First-principles data

Task: estimate the r2SCAN result for monoclinic ScHf4Ti intermetallic (#5).
Answer: interband imaginary permittivity ε″ at 0.5 eV 41, interband imaginary permittivity ε″ at 0.75 eV 47, interband imaginary permittivity ε″ at 1 eV 42, interband imaginary permittivity ε″ at 1.25 eV 31, interband imaginary permittivity ε″ at 1.5 eV 24 and interband imaginary permittivity ε″ at 2 eV 25

Q: What does r2SCAN give for cubic aluminum silicide (Al12Si) (#204)?
A: The interband imaginary permittivity ε″ at 3 eV is 6.3 and the interband imaginary permittivity ε″ at 5 eV is 1.4.

Task: estimate the r2SCAN result for tetragonal Sc2ZrZn2 intermetallic (#127).
Answer: interband imaginary permittivity ε″ at 0.5 eV 91, interband imaginary permittivity ε″ at 0.75 eV 52, interband imaginary permittivity ε″ at 1 eV 42, interband imaginary permittivity ε″ at 1.25 eV 31, interband imaginary permittivity ε″ at 1.5 eV 22 and interband imaginary permittivity ε″ at 2 eV 11

Task: estimate the r2SCAN result for tetragonal Sr2Rh4AgSn3 intermetallic (#115).
Answer: interband imaginary permittivity ε″ at 0.5 eV 65, interband imaginary permittivity ε″ at 0.75 eV 56, interband imaginary permittivity ε″ at 1 eV 35, interband imaginary permittivity ε″ at 1.25 eV 29, interband imaginary permittivity ε″ at 1.5 eV 19 and interband imaginary permittivity ε″ at 2 eV 15

Q: What does r2SCAN+rVV10 give for rhombohedral Ta2CSe2 (#166)?
A: The interband imaginary permittivity ε″ at 3 eV is 10 and the interband imaginary permittivity ε″ at 5 eV is 9.7.

Q: What does r2SCAN give for hexagonal strontium zinc silicide (SrZnSi) (#194)?
A: The interband imaginary permittivity ε″ at 0.5 eV is 5.4, the interband imaginary permittivity ε″ at 0.75 eV is 0.34, the interband imaginary permittivity ε″ at 1 eV is 0.75, the interband imaginary permittivity ε″ at 1.25 eV is 19, the interband imaginary permittivity ε″ at 1.5 eV is 14 and the interband imaginary permittivity ε″ at 2 eV is 20.

Q: What does r2SCAN give for orthorhombic NbNiPt2 intermetallic (#59)?
A: The interband imaginary permittivity ε″ at 3 eV is 30 and the interband imaginary permittivity ε″ at 5 eV is 11.

Task: estimate the r2SCAN result for tetragonal lanthanum rhodium platinum antimonide (La2RhPt3Sb4) (#115).
Answer: interband imaginary permittivity ε″ at 0.5 eV 63, interband imaginary permittivity ε″ at 0.75 eV 43, interband imaginary permittivity ε″ at 1 eV 25, interband imaginary permittivity ε″ at 1.25 eV 16, interband imaginary permittivity ε″ at 1.5 eV 17 and interband imaginary permittivity ε″ at 2 eV 17

Q: What does r2SCAN give for rhombohedral Hf2AuAl3 intermetallic (#166)?
A: The interband imaginary permittivity ε″ at 0.5 eV is 49, the interband imaginary permittivity ε″ at 0.75 eV is 45, the interband imaginary permittivity ε″ at 1 eV is 30, the interband imaginary permittivity ε″ at 1.25 eV is 26, the interband imaginary permittivity ε″ at 1.5 eV is 24 and the interband imaginary permittivity ε″ at 2 eV is 20.

Task: estimate the r2SCAN result for Hf4Co4Si7 (I4/mmm).
Answer: interband imaginary permittivity ε″ at 0.5 eV 78, interband imaginary permittivity ε″ at 0.75 eV 51, interband imaginary permittivity ε″ at 1 eV 33, interband imaginary permittivity ε″ at 1.25 eV 26, interband imaginary permittivity ε″ at 1.5 eV 19 and interband imaginary permittivity ε″ at 2 eV 16

Task: estimate the r2SCAN result for Sc4MgRuGa2 (R-3m).
Answer: interband imaginary permittivity ε″ at 0.5 eV 36, interband imaginary permittivity ε″ at 0.75 eV 39, interband imaginary permittivity ε″ at 1 eV 29, interband imaginary permittivity ε″ at 1.25 eV 22, interband imaginary permittivity ε″ at 1.5 eV 20 and interband imaginary permittivity ε″ at 2 eV 24

Task: estimate the r2SCAN result for hexagonal Co2Ga5 intermetallic (#194).
Answer: interband imaginary permittivity ε″ at 0.5 eV 37, interband imaginary permittivity ε″ at 0.75 eV 51, interband imaginary permittivity ε″ at 1 eV 34, interband imaginary permittivity ε″ at 1.25 eV 27, interband imaginary permittivity ε″ at 1.5 eV 23 and interband imaginary permittivity ε″ at 2 eV 21

Q: What does r2SCAN give for Hf4GeC2As (P-6m2)?
A: The interband imaginary permittivity ε″ at 0.5 eV is 56, the interband imaginary permittivity ε″ at 0.75 eV is 28, the interband imaginary permittivity ε″ at 1 eV is 22, the interband imaginary permittivity ε″ at 1.25 eV is 22, the interband imaginary permittivity ε″ at 1.5 eV is 25 and the interband imaginary permittivity ε″ at 2 eV is 17.

Q: What does r2SCAN give for tetragonal Y2ScIn2 intermetallic (#127)?
A: The interband imaginary permittivity ε″ at 0.5 eV is 62, the interband imaginary permittivity ε″ at 0.75 eV is 47, the interband imaginary permittivity ε″ at 1 eV is 46, the interband imaginary permittivity ε″ at 1.25 eV is 33, the interband imaginary permittivity ε″ at 1.5 eV is 18 and the interband imaginary permittivity ε″ at 2 eV is 8.6.

Task: estimate the r2SCAN+rVV10 result for FrPtP (P21/c).
Answer: interband imaginary permittivity ε″ at 0.5 eV 19, interband imaginary permittivity ε″ at 0.75 eV 15, interband imaginary permittivity ε″ at 1 eV 12, interband imaginary permittivity ε″ at 1.25 eV 14, interband imaginary permittivity ε″ at 1.5 eV 12 and interband imaginary permittivity ε″ at 2 eV 8.7

Task: estimate the r2SCAN result for Ti3AgC (Cmcm).
Answer: interband imaginary permittivity ε″ at 3 eV 11 and interband imaginary permittivity ε″ at 5 eV 9.0

Q: What does r2SCAN give for tetragonal europium iron silicide (EuFe2Si2) (#139)?
A: The interband imaginary permittivity ε″ at 3 eV is 12 and the interband imaginary permittivity ε″ at 5 eV is 8.1.

Q: What does r2SCAN give for tetragonal strontium nickel platinum silicide (SrNiPtSi2) (#119)?
A: The interband imaginary permittivity ε″ at 3 eV is 11 and the interband imaginary permittivity ε″ at 5 eV is 6.0.

Q: What does r2SCAN+rVV10 give for tetragonal strontium silver bismuth antimonide (SrAg2BiSb) (#129)?
A: The interband imaginary permittivity ε″ at 0.5 eV is 12, the interband imaginary permittivity ε″ at 0.75 eV is 25, the interband imaginary permittivity ε″ at 1 eV is 13, the interband imaginary permittivity ε″ at 1.25 eV is 7.4, the interband imaginary permittivity ε″ at 1.5 eV is 6.0 and the interband imaginary permittivity ε″ at 2 eV is 13.

Task: estimate the r2SCAN result for Ti4ZnGaN2 (P-6m2).
Answer: interband imaginary permittivity ε″ at 3 eV 15 and interband imaginary permittivity ε″ at 5 eV 12

Q: What does r2SCAN+rVV10 give for rhombohedral zinc platinum oxide (ZnPt3O8) (#166)?
A: The interband imaginary permittivity ε″ at 0.5 eV is 9.8, the interband imaginary permittivity ε″ at 0.75 eV is 6.7, the interband imaginary permittivity ε″ at 1 eV is 4.7, the interband imaginary permittivity ε″ at 1.25 eV is 4.8, the interband imaginary permittivity ε″ at 1.5 eV is 3.6 and the interband imaginary permittivity ε″ at 2 eV is 2.3.

Task: estimate the r2SCAN+rVV10 result for La4SiTe2S (P2/m).
Answer: interband imaginary permittivity ε″ at 0.5 eV 13, interband imaginary permittivity ε″ at 0.75 eV 11, interband imaginary permittivity ε″ at 1 eV 6.2, interband imaginary permittivity ε″ at 1.25 eV 5.1, interband imaginary permittivity ε″ at 1.5 eV 6.5 and interband imaginary permittivity ε″ at 2 eV 5.5

Task: estimate the r2SCAN result for tetragonal Zr6ZnGa intermetallic (#123).
Answer: interband imaginary permittivity ε″ at 3 eV 15 and interband imaginary permittivity ε″ at 5 eV 5.9

Q: What does r2SCAN give for tetragonal manganese cobalt gold nitride (MnCo2AuN) (#123)?
A: The interband imaginary permittivity ε″ at 3 eV is 12 and the interband imaginary permittivity ε″ at 5 eV is 11.